Compound  Symmetry  Method  Incompressibility [GPa]
BaScAuS3  P2_1/m, no. 11  MACE-MPA-0 (machine-learned potential)  57
ZrTa2Ir2Ga2  R-3m, no. 166  DFT (PBEsol)  166
Mn9Fe3Co2Ge2  Pm, no. 6  MACE-MPA-0 (machine-learned potential)  120
ZrMoN  P4/nmm  PET-OMAD-S (machine-learned potential)  246
Ca3Sn5  Cmcm, no. 63  SevenNet-0 (machine-learned potential)  32
CoPtNi2Al4  P4mm, no. 99  PET-OMat-S (machine-learned potential)  167
YTiPt  P-62m, no. 189  SevenNet-l3i5 (machine-learned potential)  111
AgTeI  C2/m  PET-OMat-S (machine-learned potential)  10
AsP2S6  P-31m, no. 162  r2SCAN+D3(BJ)  44
WRh5  P-62m, no. 189  MACE-MPA-0 (machine-learned potential)  293
Ge4SnSiN8  R3m, no. 160  SevenNet-0 (machine-learned potential)  216
MgPbSSe  P2/m, no. 10  MACE-MPA-0 (machine-learned potential)  54
NiRh3Al8  Pm-3m, no. 221  DFT (r2SCAN)  132
Rh2Pd3  R-3m, no. 166  DFT (PBEsol)  236
BaMgGa3  I-4m2, no. 119  DFT (PBEsol)  47
NiCu2Zn3  P4/mmm, no. 123  DFT (PBEsol)  145
Ti6Ni3AgAl2  I4mm, no. 107  MACE-MPA-0 (machine-learned potential)  128
W3Se5S  Cm, no. 8  MACE-MPA-0+D3(BJ) (machine-learned potential)  67
TaNb3Pt12  Fmm2, no. 42  PET-OMat-S (machine-learned potential)  249
Rb5AuO2Te  P4/mmm, no. 123  MACE-MPA-0 (machine-learned potential)  21
GaAl3AsPSb2  Cm  DFT (r2SCAN)  66
LaY5Ir2O14  C2/m  SevenNet-0 (machine-learned potential)  140
Pb5S3Se2  C2/m, no. 12  DFT (PBEsol)  57
BaCaF2  R-3m  DFT (PBEsol)  41
V2TiMoO8  Cmm2  DFT (PBEsol)  227
InGaNAs  R3m, no. 160  DFT (PBEsol)  85
HfZr4N  P-1, no. 2  PET-OMAD-S (machine-learned potential)  112
Al3BAsP3  Cm, no. 8  GFN1-xTB (tight binding)  83
SrCa5Pt3Li3  Cm, no. 8  PET-OMat-S (machine-learned potential)  24
CoAsTe  P2_13, no. 198  MACE-MPA-0 (machine-learned potential)  110
La2ZnPtO6  R-3, no. 148  DFT (PBEsol)  169
RbCdInI4Br2  C2, no. 5  MACE-MPA-0+D3(BJ) (machine-learned potential)  14